Simulation summary

| Compound | Space group | System | Method | Remark | Result |
|---|---|---|---|---|---|
| α-Al2O3 | #167 | V_O-La_Al pair, net spin 0 μB at charge +2 and 1 μB at charge +1, in a metastable form at charge +1 | r²SCAN | such values missed their lab check | emission width at 0 K (electron capture at charge +2) 0.70 eV; emission width at 0 K (hole capture at charge +1) 0.71 eV |
| rutile (TiO2) | - | Os_Ti, net spin 2 μB at charge +2 and 3 μB at charge +1 | HISS | depends on the cell's size; such values missed their lab check | emission width at 0 K (electron capture at charge +2) 0.57 eV |
| diamond cubic Si | #227 | Se_Si-B_Si pair, net spin 0 μB at charge +1 and 1 μB at charge 0 | DD-r2SCAN | such values missed their lab check | emission width at 0 K (electron capture at charge +1) 0.07 eV; emission width at 0 K (hole capture at charge 0) 0.08 eV |
| monoclinic HfO2 | #14 | N_O-N_O pair, on the O site with 3 Hf neighbours at a mean 2.08 Å and the O site with 3 Hf neighbours at a mean 2.08 Å, net spin 0 μB at charge 0 and 1 μB at charge -1, in a metastable form at charge -1 | r²SCAN | it has rearranged away from the named sites; one charge is never the lowest (negative U); the host also self-traps holes; such values missed their lab check | emission width at 0 K (hole capture at charge -1) 0.50 eV |
| beta-Ga2O3 | C2/m | C on O's site next to interstitial H, on the O site with 3 Ga neighbours at a mean 1.91 Å, net spin 1 μB at charge +2 and 0 μB at charge +1, in a metastable form at charge +1 | HISS | it has rearranged away from the named sites; one charge is never the lowest (negative U); the host also self-traps holes; such values missed their lab check | emission width at 0 K (hole capture at charge +1) 0.51 eV |
| 4H-SiC | #186 | H_i-O_C pair, on the quasi-cubic site of C, net spin 0 μB at charge +1 and 1 μB at charge 0, in a metastable form at charge +1 | HISS | such values missed their lab check | emission width at 0 K (hole capture at charge 0) 0.41 eV |
| cubic GaAs | - | Au_Ga, net spin 3 μB at charge +1 and 2 μB at charge 0 | HSE06 | the spin is unsure; one charge would lose its carrier to a band; such values missed their lab check | emission width at 0 K (electron capture at charge +1) 0.10 eV |
| ZrSiO4 | #141 | H_i, net spin 0 μB at charge +1 and 1 μB at charge 0 | HISS | one charge is never the lowest (negative U); such values missed their lab check | emission width at 0 K (hole capture at charge 0) 0.60 eV |